Computed values

Crystal, Symmetry, Case, Functional, Remark, Result
CH3CH2OH* dissociation to CH2CH2OH* and H* on Ru(0001) with 1.9 preadsorbed methylcyclopentadienyl groups per nm², -, supercell area of 1.59 nm², rev-vdW-DF2, not checked against measurements, reaction energy (each species adsorbed separately) -0.14 eV
"intermediate in the aqueous cleavage of the Zn-O bond of Zn(OH)(H2O)2-OZn(OH)(H2O)2 (a cluster model of an oxide of In, Ga, Zn or Sn, such as IGZO or ITO) by acetic acid", -, "3 further explicit waters, etchant at 1 mol/L, a path on which the metal first binds the new group; at this point: with the bond whole and a new group other than water on the metal", ωB97M-V/SMD//B3LYP-D4, -, Zn-O Wiberg bond order (bond to the leaving group) 0.15
amorphous In-Ga-Zn oxide (In:Ga:Zn = 1:2:1), -, "Ga atom (bonded to 4 O; 3.07 Å from the defect) at an O vacancy (charge 0; the missing O was bonded to 1 In and 2 Ga; nearest metals Ga at 1.6 Å, Ga at 1.6 Å, In at 2.9 Å, Ga at 3.1 Å and Zn at 3.1 Å)", LAK on r2SCAN geometries, such values missed their lab check; a learned potential made the glass, quadrupole coupling C_Q of ⁷¹Ga 17.0 MHz
bixbyite indium sesquioxide, Ia-3, "Ga-Mo pair (Ga_In–Mo_In), charge +1, spin 1, on the In site with 6 O at a mean 2.18 Å and the In site with 6 O at a mean 2.19 Å, about C1 symmetry, nucleus: O with 1 Mo at 2.00 Å, 1 Ga at 2.24 Å and 2 In at 2.24 to 2.27 Å, 2.0 Å from the atom with the most spin", r2SCAN on HSE06 geometries, in a test radical the isotropic part was over 25% off the all-electron value, isotropic ¹⁷O hyperfine coupling a -1.47 MHz; axial ¹⁷O hyperfine coupling b (A∥ = a + 2b) -3.02 MHz
gas-phase dissociative ionization e⁻ + Mo(CO)5(py) → Mo(CO)4(py) + CO⁺ + 2 e⁻, -, py: pyridine, B2GP-PLYP-D3(BJ)//ωB97X-D3(BJ), not checked against measurements, thermochemical threshold energy at 0 K 15.66 eV
B_Si at the Σ5 (310)[001] STGB in diamond-cubic Si, -, "solute on the Si sublattice 1.9 Å from the boundary plane, charge state -1, coverage one atom per 0.94 nm²", r2SCAN, not checked against measurements; no finite-size charge correction, segregation energy from a substitutional site in bulk Si (negative if bound) 0.02 eV
reaction CoCp(CO)2* → CoCp(CO)* + CO* on Si-terminated CoSi2(111) precovered with 2.0 (Cp) per nm², -, supercell area of 1.49 nm², harmonic transition-state theory on RPBE//rev-vdW-DF2, "the layer rearranges into a higher form than its reference, and a lower one may exist; the search may have missed a lower arrangement of the layer; may be too fast, as any rise to the separated fragments isn't counted", "log10 of the reaction probability per collision from the gas (300 °C, if the layer doesn't block it) -14.7"
zinc telluride (ZnTe), F-43m, "Cl_Te at the Zn core of the 30° Shockley partial dislocation, Burgers vector 1/6⟨112⟩, line along ⟨110⟩, glide plane (111), core structure: glide set, unreconstructed, one defect per 17.3 Å of line", HSE06 on r2SCAN geometries, "not checked against measurements; includes the potential of a charged line, which depends on the cell", "transition level above the bulk valence band (+1/-1, at the core) 0.96 eV"
OH adsorbed on low-cristobalite SiO2(101) with a surface Si–H density of 4.9 nm⁻², -, associative (non-dissociative) adsorption at 0.61 nm⁻², rev-vdW-DF2//r2SCAN+rVV10, "not checked against measurements; at best metastable, as a reacted form is lower in r2SCAN+rVV10", adsorption energy (negative if bound) -0.14 eV
the reaction Al(C2H5)(acac)* → Al(acac)* + C2H5* on Al-terminated NiAl(100), -, acac: acetylacetonate, rev-vdW-DF2, this method puts whole depositions too far uphill, reaction energy (each species adsorbed separately) 0.44 eV
"Se-doped GaP (F-43m, 6.25% of P sites substituted, 1.5×10²¹ cm⁻³)", -, "periodically repeated neutral dopants, lattice constants fixed at the undoped r2SCAN values, no SOC", HSE06 on r2SCAN geometries, not checked against measurements, shift on doping of the lowest level into which the conduction band edge splits -0.183 eV; spectral weight of the lowest level into which the conduction band edge splits 76 %; shift on doping of the second-lowest level into which the conduction band edge splits 0.226 eV; spectral weight of the second-lowest level into which the conduction band edge splits 23 %
"amorphous mixed oxide of indium, gallium and zinc in the atomic proportions 1:4:1", -, "O atom (bonded to 2 Ga and 1 Zn; 3.67 Å from the defect) at interstitial H (charge -1; as a hydroxyl; nearest metals Ga at 2.5 Å, Zn at 2.5 Å, Ga at 2.5 Å, Ga at 2.5 Å and Ga at 2.7 Å)", LAK on r2SCAN geometries, "such values missed their lab check; a learned potential made the glass; metals trap two of the electrons, and in HSE06 such forms are almost never as stable as charge +1; includes a lasting rearrangement of the glass", quadrupole coupling C_Q of ¹⁷O 4.37 MHz
amorphous Ga-Zn oxide (Ga:Zn = 1:5), -, "Zn atom (bonded to 4 O; 3.79 Å from the defect) at an O vacancy (charge 0; the missing O was bonded to 1 Ga and 2 Zn; nearest metals Zn at 1.6 Å, Zn at 1.6 Å, Ga at 1.6 Å, Zn at 3.2 Å and Zn at 3.4 Å)", LAK on r2SCAN geometries, such values missed their lab check; a learned potential made the glass, quadrupole coupling C_Q of ⁶⁷Zn -15.8 MHz
a-InGaZnO4 (6.9 OH/nm²), -, "band of the wag of SiH2 bonded to N and O (mixed with the scissor of SiH2 bonded to N and O; one mode per cell) at the reacting site before the step O-H* + O-SiH2(NEt2)* → (O)2SiH2* + HNEt2 (earlier: SiH2(NEt2)2 binds at O-H and loses NEt2 as HNEt2), 1.2 nm² surface cell", r2SCAN+rVV10, "one small patch, and a learned potential made the glass", share of the named motion in the band 48 %
elementary step Co(CH2CHCH2)(CO)3* + * → Co(CH2CHCH)(CO)3* + H* on Co(0001), -, -, r2SCAN+rVV10//rev-vdW-DF2, the same calculation in rev-vdW-DF2 missed its lab check; a ligand is bound by another atom than usual; its magnetic state may differ from rev-vdW-DF2's; it probably has a faster way to split, activation barrier from the adsorbed reactant 0.78 eV
gas-phase reaction ZrCl3(Me-amd) → ZrCl3 + Me-amd, -, "Me-amd: N,N'-dimethylacetamidinato", a collision-limit estimate on CCSD(T)//PBE0-D3(BJ), not checked against measurements; the program warned about an electronic state, log10 of an upper bound on the high-pressure rate constant in s⁻¹ (200 °C) -32.6; log10 of an upper bound on the high-pressure rate constant in s⁻¹ (300 °C) -23.6; log10 of an upper bound on the high-pressure rate constant in s⁻¹ (400 °C) -17.3
hydroxylated α-Al2O3 (0001) facet with bridge-bonded OH at a surface concentration of 15.3/nm², -, "Al atom (in C4H10AlO4; bonded to 2 O, and to 3 O of the surface) of the adsorbed product of the step O-AlMe(OiPr)* + O3 → O-Al(OiPr)(OOOMe)* (earlier: AlMe2(OiPr) monomer binds at O-H and loses Me as CH4), surface concentration Γ = 0.73 nm⁻²", r2SCAN ΔSCF on r2SCAN+rVV10 geometries, "its lab check passed, but had no case like this; the product may have lower forms", core-level Al 2p3/2 binding-energy shift (relative to the substrate's own line) 0.33 eV; initial-state part of the Al 2p3/2 shift (relative to the substrate's own line) 0.06 eV; final-state (screening) part of the Al 2p3/2 shift (relative to the substrate's own line) 0.27 eV
"supported Sn_3 cluster on SiC(0001) (4H polytype, one terminal H on every top Si site)", -, "adsorption only, no surface reaction", r2SCAN+rVV10, this method missed its lab check, energy of the heaped or upright form less the flat-lying form 0.02 eV
aluminum arsenide (AlAs), F-43m, "tensile axis ∥ [211], all other σij = 0", RPBE, the same calculation in r2SCAN missed its lab check, ideal tensile strength (first peak of the true stress) 12.7 GPa
o-hafnium dioxide, Pca2_1, "Mg-Ta pair (Mg_Hf–Ta_Hf), charge 0, spin 1/2, about C1 symmetry, nucleus: Ta with 7 O at 1.86 to 2.22 Å, part of the defect, 3.49 Å from the atom with the most spin", PBEsol on HSE06 geometries, this charge is never the stable one; the electron may be partly the host's own, net spin on the atom (in its Voronoi cell) -0.001 electrons
HfF4(-111) surface, -, "reaction Hf(C2H5)3* + F* + C2H6(g) → Hf(C2H5)4* + HF(g) at a top Hf atom (originally bonded to 6 F), 1.78 nm² supercell", RPBE//r2SCAN+rVV10, not checked against measurements, reaction energy of the ligand's uptake 3.52 eV
rhodium aluminide (RhAl), Pm-3m, "tensile axis ∥ [110], all other σij = 0", RPBE, the same calculation in r2SCAN missed its lab check; in r2SCAN an instability sets in before the peak, ideal tensile strength (first peak of the true stress) 28.3 GPa
cubic yttrium(III) oxide, -, "Fe-for-Y substitution (Fe_Y), 6-coordinate Y site, mean Y–O bond length 2.28 Å, spin-only moments 4 μB (charge +1) and 5 μB (charge 0)", HSE06, such values missed their lab check, "relaxation energy (charge +1, from the geometry of charge 0) 1.03 eV; Huang Rhys factor (charge +1, from the geometry of charge 0) 24; effective phonon energy (charge +1, along the +1/0 configuration coordinate) 37 meV; relaxation energy (charge 0, from the geometry of charge +1) 1.39 eV; Huang Rhys factor (charge 0, from the geometry of charge +1) 35; effective phonon energy (charge 0, along the +1/0 configuration coordinate) 35 meV"
antipolar orthorhombic (Pbca) HfO2 co-doped with 6.25 cat.% La and 6.25 cat.% Nb, -, "film constrained in plane to the (001) net of the polar phase, biaxially strained by +2%, own lowest-energy orientation, alloy modeled by one Hf28La2Nb2O64 SQS", r2SCAN+rVV10, -, volume per cation site 34.23 Å³; mean in-plane stress (positive if tensile) 7.8 GPa
Al2O3 on the In-terminated InP(001) surface, -, O atom (bonded to 1 P at 1.54 Å and 1 Al at 1.79 Å with an angle of 119°; bonded to the added P; 0.7 Å into the amorphous Al2O3 from the interface) at P on In's site (charge +2; 0.4 Å into the InP from the interface) in a stack, r2SCAN ΔSCF on HSE06 geometries, atoms' shifts narrowly missed their lab check; one small model of the interface; includes a wider rearrangement of the stack; atoms move off their sites, core-level O 1s binding-energy shift (relative to the same atom without the defect) 2.41 eV
gas-phase oxygen transfer Rh(EtCp) + N2O → RhO(EtCp) + N2, -, -, ωB97X-D3(BJ), -, reaction entropy at 298 K and 1 bar -20.0 J/(mol K); zero-point contribution to the reaction enthalpy -2.2 kJ/mol
β-gallia, C2/m, "C-Mg pair (C_O–Mg_Ga), charge +2, spin 1/2, on the O site with 3 Ga at a mean 1.91 Å and the Ga site with 6 O at a mean 2.00 Å, about C1 symmetry, nucleus: O with 1 C at 1.37 Å and 2 Ga at 1.94 to 2.19 Å, 1.37 Å from the atom with the most spin", HSE06, -, net p spin on the atom (in its PAW sphere) 0.055 electrons
ScPtGa, Pnma, "monocrystalline with (100) top facet, current flow in the plane of that facet and normal to [010], zero surface specularity", r2SCAN + a Boltzmann size-effect model, not checked against measurements; its bulk resistivity comes from a calculation that missed its lab check, thin-film resistivity at 295 K (5 nm thick) 55.7 μΩ cm; thin-film resistivity at 295 K (10 nm thick) 49.0 μΩ cm; thin-film resistivity at 295 K (20 nm thick) 45.3 μΩ cm
zinc blende GaN with Sr on 16.7% of the cation sites and Ti on 16.7% of the cation sites, -, "stress-free, one quasi-random Ga32Sr8Ti8N48 cell", r2SCAN+rVV10, -, mean Bader charge of Ga 1.60 e; mean Bader charge of Ti 2.01 e; mean Bader charge of Sr 1.45 e; mean Bader charge of N -1.65 e
β-Si3N4(0001) with respective NH2 and NH surface densities of 6.0 and 6.0 nm⁻², -, "reaction N-H* + Sn(iPr)(NMe2)3 → N-Sn(iPr)(NMe2)2* + HNMe2 (first ligand exchange), cell area 1.50 nm²", r2SCAN+rVV10, -, length of the new Sn-N bond in the product 2.02 Å
HfSiO4, I41/amd, "F on O's site next to F on O's site, charge +1, spin 1/2, about C2 symmetry, nucleus: O with 1 Si at 1.63 Å and 2 Hf at 2.13 to 2.31 Å, 3.22 Å from the atom with the most spin, mean of 2 alike", r2SCAN on HSE06 geometries, "this charge is never the stable one; the sign means little, as η is near 1", quadrupole coupling eQVzz/h of ¹⁷O -2.84 MHz
"aqueous conversion of [Ti(C4H5O6)(OH)2(H2O)2]⁺ (octahedral, singlet, ligand bound by 1 alcohol O and 1 alcohol OH, protonated at carboxyl O ×2 and coordinated alcohol O) to [Ti(C4H5O6)(OH)2(H2O)3]⁺ (octahedral, singlet, ligand bound by 1 carboxyl O, protonated at alcohol O ×2 and carboxyl O)", -, "balanced by liquid water; ligand, in any protonation state: L-tartrate", ωB97M-V/SMD//B3LYP-D4 with 12 explicit outer waters and a learned potential's vibrations, not checked against measurements; unsure by about 10 kJ/mol, standard Gibbs energy change at 25 °C 6.0 kJ/mol